DFT results

* CoAuSi$_2$As$_2$ (R3m): GGA-PBEsol V/N 16.5 Å3/atom
* In$_2$GaTlSb$_4$ (Pm): PET-OMat-S (machine-learned potential) (remark: without LO-TO splitting) highest optical phonon frequency at Γ 184 cm⁻¹